{"formula": "Cu2Pt3", "sg": "No. 164", "xc": "HSE03", "computed energy band gap [eV]": 0.00}